Calculated properties

The (110) surface of VMo3 (space group Fm-3m) (8.7 Å film) was studied in r2SCAN+SOC, where its workfunction equals 4.6 eV.
Within r2SCAN+SOC, a 2D sheet of PtSnNb2S8 is found to have a density of electronic states g(E) within roughly 0.4 eV on either side of the Fermi level of 0.309 states/eV per atom.
Within r2SCAN+SOC, a (101)-oriented Nb5Ir4Pd surface (space group No. 123) (thickness t = 8.4 Å) is found to have a workfunction of 4.1 eV.
Within r2SCAN+rVV10, CaZnO2 (space group No. 59) is found to have an electron effective mass of 0.33 m0.
Within MACE-MPA-0 (machine-learned potential), ordered Ta0.5Nb0.5MoAs4 (space group No. 6) is found to have a bulk modulus B of 151 GPa.
A (100) thin film of BaPt4Si4 (approximately 13 Å thick, indexed in the ordered unit cell, with Pd on the outermost Pt sites) was studied in LDA, where its workfunction equals 4.0 eV.
BeCd3Se4 (space group No. 215) was studied in r2SCAN, where its polycrystalline longitudinal sound velocity equals 3.987 km s⁻¹, its aggregate shear-wave velocity VS equals 1.968 km s⁻¹ and its elastic Debye temperature θD equals 223.5 K.
Within r2SCAN, CaWF6 (space group No. 225) is found to have a density of electronic states g(E) within roughly 0.2 eV on either side of the Fermi level of 1.882 states/eV per atom.
Niobium on the vanadium site in CaVO2 (space group No. 12) (site fraction 1/8) was studied in r2SCAN (remark: doubtful), where its total spin magnetic moment of the cell equals 0.000 Bohr magnetons.
Within PBEsol, Co2PtAl3 (space group No. 10) is found to have an atomic volume of 12 Å3/atom.
Within optB88-vdW, a (11-20)-oriented TiVN surface (space group No. 156) (thickness t = 4.3 Å) is found to have a density of electronic states g(E) within roughly 0.2 eV on either side of the Fermi level of 0.846 states/eV per atom.
Rubidium on the barium site in ordered Ba0.5Ca0.5O (space group No. 62) (site fraction 1/8) was studied in PBE0, where its calculated largest energy gap near the Fermi level equals 3.979 eV, its calculated HOMO-LUMO gap equals 0.418 eV and its maximum spin magnetic moment on a single atom equals 0.285 Bohr magnetons.
Calcium on the strontium site in Sr2WAgO6 (space group No. 12) (site fraction 1/6) was studied in PBEsol, where its energy of substitution equals 0.1 eV.
Within HSE12s, a 2D sheet of SnSe5 (space group No. 12) (number of layers: 4) is found to have an E_vac − E_CBM of 5.2 eV.
Within AM05, Al substituting for Fe (next to 8 Fe and 4 Mn) in Mn3Fe3Pt2Ni2 (space group P4mm) (16.7% Al) is found to have a density of electronic states g(E) within roughly 0.4 eV on either side of the Fermi level of 0.944 states/eV per atom, a spin polarization P close to the Fermi level of -9.23 %, a total spin magnetic moment of the cell of 35.22 Bohr magnetons and a maximum spin magnetic moment on a single atom of 3.405 Bohr magnetons.
Silver on the platinum site (next to 4 Au and 8 Pt) in Pt6AuIn (space group No. 123) (site fraction 1/24) was studied in SOGGA, where its energy of substitution equals 0.2 eV.